crystal & symmetry & case & theory & result \\
\hline
PbCdSe2 & I-42d & - & r2SCAN & harmonic average of the effective mass of holes over crystal directions 1.033 m_0 \\
A15 AlMo$_3$ & Pm$\bar{3}$n, No. 223 & +2% strain applied along the [111] axis & EAM (force field) & volume per atom 17 Å³/atom \\